Simulation summary

Formula; Symmetry; Case; Method; Remark; Result; experiment
ZrTiPd; P4/mmm; neutral titanium vacancy defect, 54-atom supercell, elemental reference states; MACE-MPA-0 (machine-learned potential); -; E_f 2.05 eV; -
SmBiO₂Br₂; P4mm; -; DFT (PBEsol); -; magnetic moment per atom 0.83 μB/atom; -
HfNi2Si2; I4/mmm; Ag substituting for Ni, 1 in 10; DFT-LDA; doubtful: it includes the strain energy of another functional's geometry; ΔE_sub 2.11 eV; -
Ta₃W₄Mo; P4/mmm; niobium substitutional on tantalum (site 2 of 2), sublattice concentration 1/12; HSE06 hybrid DFT; -; D(E) averaged from about 0.4 eV below to about 0.4 eV above EF 0.469 states/eV per atom; -
wurtzite boron monophosphide; -; arsenic substitutional on boron, sublattice concentration 1/24; HSE06 hybrid DFT; -; theoretical maximum gap around the Fermi energy 0.684 eV; undoped BP (F-43m): band gap 2.1 eV
VRuRhZn; F-43m; molybdenum substitutional on vanadium, sublattice concentration 1/8; r2SCAN meta-GGA; -; ΔE_sub 1.40 eV; -
Ca5Ir3S12; P-62m; -; DFT (PBEsol); -; theoretical bandgap 0.00 eV; -
tavorite-type HFeSO₅; -; neutral oxygen vacancy defect (site 2 of 3), 32-atom supercell; PBEsol+DMFT; not the ground state; "largest screened d-shell local moment in the paramagnetic phase 4.731 μ_B; maximum equal-time d-shell moment 4.755 μ_B"; -
La₅Sn₃O; P6₃/mcm; phosphorus substitutional on oxygen, sublattice concentration 1/4; HSE06 hybrid DFT; doubtful: it includes the strain energy of another functional's geometry; ΔE_sub 2.08 eV; -
TlSe-type InGaSe₂; -; -; DFT (PBEsol); -; average volume per atom 24.5 A^3/atom; -
SnO₂ (stannic oxide); P6₃/mmc; -; r2SCAN meta-GGA; -; formation energy from the elements -1.35 eV/atom; SnO2 (rutile, P42/mnm): formation enthalpy -138.8 kcal/mol
(100) VRh₂Pt surface; Ama2; film 4.3 angstroms in thickness; r2SCAN+SOC; -; E_vac − EF 5.14 eV; -